Calculated properties

When LiSm3SiSe4S3 [P6_3] is calculated with HSE06, the energy of formation is -1.78 eV/atom.

We ran PBEsol on Ru4Os5Ga3Al3Si9 [P-1] and found that its energy of formation is -0.55 eV/atom.

We ran r2SCAN on GaAlO2 [R-3m] and found that its energy of formation is -2.41 eV/atom.

We ran optB86b-vdW on PbS3 [P2_1/m] and found that its energy of formation is -0.23 eV/atom.

When SiC4 [Pn-3m] is calculated with r2SCAN, the energy of formation is 0.82 eV/atom.

We ran r2SCAN on Hf2ZrN2 [R3m] and found that its energy of formation is -1.60 eV/atom.

We ran r2SCAN on Tl4Al3Ge3O12F [P-43n] and found that its energy of formation is -2.12 eV/atom.

We ran r2SCAN+rVV10 on MgGa2As2S4 [R-3m] and found that its energy of formation is -0.83 eV/atom.

We ran HSE06 on CaGe2O5 [Pbam] and found that its energy of formation is -2.14 eV/atom.

We ran r2SCAN+rVV10 on CsNa3Ga4Sb16 [Pm] and found that its energy of formation is -0.23 eV/atom.

We ran r2SCAN+U on YNi2InO7 [Imma] and found that its energy of formation is -1.74 eV/atom.

When ZrTi3O8 [C222] is calculated with HSE06, the energy of formation is -3.28 eV/atom.